DFT results

Formula  Symmetry  System  Method  Remark  Result  experiment
2H-ScCuO2  P63/mmc, #194  Re_Sc, 25% Re doping  HSE  -  calculated largest energy gap near the Fermi level 0.621 eV; calculated E_LUMO − E_HOMO 0.000 eV; total spin magnetic moment of the cell 2 μ_B; largest atomic spin magnetic moment 1.901 μ_B  undoped ScCuO2 (phase not stated): optical gap = 3.3 eV
TiAu3Zn2  P4/mmm  (110) surface, 10.8 Å film  HSE  doubtful: it includes the strain energy of another functional's geometry  surface energy 1.10 J m⁻²  -
yttrium scandium oxide Y3ScO6  R-3, #148  As_Sc (site 1 of 2), 1 out of 4  GGA-PBEsol  -  substitution energy E_sub 7.11 eV  -
pyrite-type PtN2  -  Ga_N, 1 out of 16  GGA-PBEsol  -  substitution energy E_sub 3.95 eV  -
zinc niobium fluoride ZnNbF6  P312, #149  -  r²SCAN  -  D(E) averaged from about 0.2 eV below to about 0.2 eV above EF 1.549 states/eV per atom  -
Cu4HfZrSe6  Pm  -  HSE06+D3(BJ)  -  calculated band gap Eg 1.08 eV  -
L12 Pt3In  -  Pb_In, 25% Pb doping  GGA-PBEsol  -  D(E) averaged from about 0.4 eV below to about 0.4 eV above EF 0.616 states/eV per atom  -
Ti2Ni2Ga  P4/mbm  (100) surface, 10.0 Å film  r²SCAN+rVV10  -  WF 3.85 eV  -
Ta14SiGe  Cmmm, #65  -  PET-OMat-S (machine-learned potential)  -  S-wave velocity of the polycrystalline material 1.744 km s⁻¹; elastic-constant Debye temperature TD 224.4 K  -
scandium indium aluminum nitride ScIn2AlN4  I-4, #82  -  r²SCAN+D3(BJ)  -  atomic volume 13.7 Å^3/atom  -
MgHg2SeTe2  Cm, #8  -  GGA-PBEsol  -  VRH shear modulus G 13.07 GPa; Hill Young's modulus EH 35.53 GPa; Poisson's ratio νH in the Hill approximation 0.359; polycrystalline longitudinal sound velocity 3.009 km s⁻¹; S-wave velocity of the polycrystalline material 1.410 km s⁻¹; elastic-constant Debye temperature TD 148.9 K  -
Pt4LiCu11  Pmmm  middle pair  GGA-PBEsol  -  D(E) averaged from about 0.4 eV below to about 0.4 eV above EF 0.455 states/eV per atom; pair interaction energy (negative = attractive) 0.085 eV  -
RbAlC2O6  R-3, #148  neutral Vac_Rb, 40-atom supercell  r²SCAN  -  total spin magnetic moment of the cell 1 μ_B; largest atomic spin magnetic moment 0.049 μ_B  -
lanthanum cobalt germanide LaCoGe2  -  (001) film, roughly 8 angstroms thick  GGA-PBEsol  -  WF 3.96 eV  -
Hf4S7Se  Cm, #8  -  r²SCAN+rVV10  doubtful  effective mass of electrons 0.60 mₑ  -
Ag2B2SSe3  C2  -  GGA-PBEsol  -  bulk modulus K 86 GPa  -